DFT results

r2SCAN run on Cr6CaS8 (R-3) finished: enthalpy of formation = -1.10 eV/atom
r2SCAN run on Sr6AgGa (I4/mmm) finished: enthalpy of formation = -0.17 eV/atom
r2SCAN run on AlGa2Zr5 (I4/mcm) finished: enthalpy of formation = -0.49 eV/atom
r2SCAN run on cubic double perovskite WCdSr2O6 finished: enthalpy of formation = -2.56 eV/atom
r2SCAN run on TiPtGa2 (Cmcm) finished: enthalpy of formation = -0.67 eV/atom
r2SCAN run on MgZrIn2 (Cmmm) finished: enthalpy of formation = -0.30 eV/atom
r2SCAN run on AuPt2V (P4/mmm) finished: enthalpy of formation = -0.41 eV/atom
r2SCAN+rVV10 run on Cu2AcNaSb2 (P-3m1) finished: enthalpy of formation = -0.62 eV/atom
r2SCAN run on α-ThSi2-type AmSi2 finished: enthalpy of formation = -0.57 eV/atom
r2SCAN run on GdCu4Ag (F-43m) finished: enthalpy of formation = -0.20 eV/atom
r2SCAN run on Y3PO3 (C2/m) finished: enthalpy of formation = -3.20 eV/atom
r2SCAN+rVV10 run on IrMgBr6 (C2/m) finished: enthalpy of formation = -0.77 eV/atom